DFT results

[HSE12s] MgLa₂P₂, (100) film, thickness t ≈ 12 Å (ordered-cell indices), Sc substitution at the outermost La sites: calculated bandgap = 0.00 eV
[DFT (PBEsol)] Ta3NbAs2P2 (Cm): electronic density of states near the Fermi level (within about 0.4 eV) = 0.202 states/eV per atom, energy of mixing ΔE_mix (reference states: Nb₂AsP and Ta₂AsP, both in space group Cm) = 0.332 meV atom⁻¹
[HSE06 hybrid DFT] Ca3Al3Si2TaO14 (P321), neutral O vacancy (next to 1 Al and 1 Si), 46-atom cell: calculated max. energy gap near E_F = 4.835 eV, calculated highest occupied to lowest unoccupied eigenvalue gap = 4.835 eV
[DFT-LDA] ScInAl₂N₄ (#25), Zn substituting for Al (site 1 of 2), site fraction 1/8 (remark: doubtful): total spin moment m_s of the cell = 0.481 μ_B, largest local magnetic moment (spin contribution) = 0.067 μ_B
[DFT (PBEsol)] perovskite SrHfS3 (Pnma), Pb substituting for Sr, 1 in 8: substitution energy E_sub = 3.60 eV
[optB88-vdW] Pd₆Ge₂Sb (#189): electronic density of states near the Fermi level (within about 0.2 eV) = 0.158 states/eV per atom
[BLYP] ScPt₂In (#225), (110) slab, film thickness 9.2 Å (remark: doubtful: it includes the strain energy of another functional's geometry): surface energy per unit area = 0.70 J/m²
[r²SCAN+D3(BJ)-ATM] La2GeI2 (R-3m), sheet, 2 layers: ionization energy = 5.07 eV